Calculated properties

We ran r²SCAN+rVV10 on the reaction Mo(cht)(CO)2* + H2 → Mo(cht)(CO)2(H2) (which leaves the surface) on amorphous HfO2 with 6.7 OH per nm², carrying the product of Mo(cht)(CO)3 → Mo(cht)(CO)2* + CO (1.19 nm² cell) (remark: not checked against measurements; a higher saddle may lie on the way; one patch of a glass that a learned potential made; the precursor's own reaction is doubtful; the reference surface relaxed to a lower form; the surface rearranged as it relaxed) and found that its reaction barrier from the adsorbed state is 0.80 eV and its transition-state energy relative to the separated reactants is 0.70 eV.
When the reaction C4H10O3P* + H2O → BuPO3H2 + OH* at a full inhibitor layer of butylphosphonic acid (bound by BuPO3H2 → PC4H10O3* + H*; 3.8 per nm²) on bare C54-TiSi2(001) (1.57 nm² cell) is calculated with rev-vdW-DF2//r²SCAN+rVV10 (remark: r2SCAN+rVV10 missed its lab check on layers' densities and losses; includes a rearrangement of the surface; the saddle may be that of another motion; the slab has a lower form), the reaction barrier from the adsorbed state is 0.89 eV.
When the reaction Ge-H* + SiH3Cl → Ge-SiH3* + HCl on Si0.5Ge0.5(100)-(2×1), with one H on each dimer atom (1.22 nm² cell) is calculated with HSE06-D3(BJ)//r²SCAN+rVV10 (remark: r2SCAN+rVV10 missed its lab check on barriers; one random arrangement of the alloy), the reaction barrier from the adsorbed state is 1.75 eV and the transition-state energy relative to the separated reactants is 1.35 eV.
When the reaction C5H7N2* + H2 → IMe + H* at a full inhibitor layer of 1,3-dimethylimidazol-2-ylidene (bound by IMe → C5H7N2* + ½ H2; 3.4 per nm²) on pristine TiN(100) (surface cell area 1.78 nm²) is calculated with r²SCAN+rVV10 (remark: this method missed its lab check on layers' densities and losses; a higher saddle may lie on the way), the reaction barrier from the adsorbed state is 0.91 eV and the transition-state energy relative to the separated reactants is 0.84 eV.
When the reaction Mo(CO)5* + H2 → Mo(CO)5(H2) (which leaves the surface) on methylated amorphous SiO2 (a model of SiOCH), with 2.8 Si-CH3 and 1.4 OH per nm², carrying the product of Mo(CO)6 → Mo(CO)5* + CO (surface cell area 1.45 nm²) is calculated with rev-vdW-DF2//r²SCAN+rVV10 (remark: not checked against measurements; one patch of a glass that a learned potential made; the slab may have a lower form), the reaction barrier from the adsorbed state is 0.46 eV, the transition-state energy relative to the separated reactants is 0.36 eV, the energy change of reaction from isolated reactants to adsorbed products is -0.07 eV, the reaction energy to the fully separated products, referenced to the separated reactants is 0.37 eV and the reaction energy for desorption of the gaseous product is 0.44 eV.
We ran HSE06-D3(BJ)//r²SCAN+rVV10 on the reaction Mo(PhEt)* + H2 → MoH(PhEt)* + H* (with that H on an atom that held the fragment) on amorphous WO3 with 4.1 OH per nm² (a model of tungsten's native oxide), carrying the product of Mo(PhEt)2 → Mo(PhEt)* + PhEt (surface cell area 1.46 nm²) (remark: not checked against measurements; a higher saddle may lie on the way; a lower path may exist; a spin crossing wasn't calculated; one patch of a glass that a learned potential made; the precursor's own reaction is doubtful) and found that its reaction barrier from the adsorbed state is 1.14 eV and its transition-state energy relative to the separated reactants is 1.01 eV.
When the reaction N-H* + RuCp2 → N-Ru(C5H5)* + CpH (RuCp2 = bis(cyclopentadienyl)ruthenium) on β-Si3N4(0001) with 6.0 Si-H/nm² and 6.0 NH/nm² (surface cell area 1.50 nm²) is calculated with r²SCAN+rVV10 (remark: this method missed its lab check on barriers), the reaction barrier from the adsorbed state is 3.10 eV and the transition-state energy relative to the separated reactants is 2.47 eV.
When the reaction C2H5O* → C2H4 + OH* at a full inhibitor layer of ethanol (bound by EtOH → C2H5O* + ½ H2; 5.9 per nm²) on clean (110) facet of Mo (surface cell area 1.54 nm²) is calculated with RPBE//r²SCAN+rVV10 (remark: r2SCAN+rVV10 missed its lab check on layers' densities and losses; the reference surface relaxed to a lower form), the ΔE‡ is 1.28 eV, the largest Ea from a path minimum is 1.71 eV, the energy of reaction to the adsorbed products is 0.58 eV, the reaction energy to the separated products is 0.36 eV and the reaction energy for desorption of the gaseous product is -0.22 eV.
We ran r²SCAN+rVV10 on the reaction Ru(Et-chd)* + H2 → Ru(H2)* + Et-chd (with the co-reactant's H-H bond parted) on amorphous Ta2O5 with 4.7 OH per nm², carrying the product of Ru(PhEt)(Et-chd) → RuC8H12* + C8H10* (and then C8H10 leaves to the gas) (1.27 nm² cell) (remark: not checked against measurements; a barrierless path may exist; a higher saddle may lie on the way; a lower path may exist; includes a rearrangement of the surface; one patch of a glass that a learned potential made; the precursor's own reaction is doubtful; the slab has a lower form) and found that its reaction barrier from the adsorbed state is 1.32 eV.
When the reaction C8H20NSi* → CH2* + C7H18NSi* at a full inhibitor layer of (tert-butyl)(dimethylamino)dimethylsilane (bound by SiMe2(tBu)(NMe2) → SiC8H20N* + ½ H2; 1.9 per nm²) on bare Ru(0001) (1.57 nm² cell) is calculated with r²SCAN+rVV10 (remark: this method missed its lab check on layers' densities and losses; other bonds change too), the ΔE‡ is 0.50 eV.
We ran rev-vdW-DF2//r²SCAN+rVV10 on the reaction RuO4 → RuO3* + O* on Cu(100) with 0.5 ML Cl in fourfold hollows, c(2×2) (surface cell area 1.01 nm²) (remark: r2SCAN+rVV10 missed its lab check on barriers; a higher saddle may lie on the way; other bonds change too; the saddle may be that of another motion) and found that its reaction barrier from the adsorbed state is 0.84 eV and its transition-state energy relative to the separated reactants is 0.58 eV.
When the reaction N-H* + RuCp2 → N-Ru(C5H5)* + CpH (RuCp2 = bis(cyclopentadienyl)ruthenium) on (NH2 + H)/Si(100)-(2×1) (1 NH2 and 1 H per dimer, all NH2 on the same side of the row) (surface cell area 1.18 nm²) is calculated with optB88-vdW//r²SCAN+rVV10 (remark: r2SCAN+rVV10 missed its lab check on barriers; a higher saddle may lie on the way), the reaction barrier from the adsorbed state is 2.15 eV and the transition-state energy relative to the separated reactants is 1.38 eV.